When the point defect Co_i in Si2CN4 (#41) is calculated with r²SCAN, the distance from the Co atom to its nearest neighbour, N (charge +2) is 2.07 Å, the distance from the Co atom to its nearest neighbour, N (charge +1) is 2.13 Å, the distance from the Co atom to its nearest neighbour, N (charge 0) is 1.88 Å, the distance from the Co atom to its nearest neighbour, C (charge -2) is 1.87 Å and the distance from the Co atom to its nearest neighbour, C (charge -3) is 1.83 Å.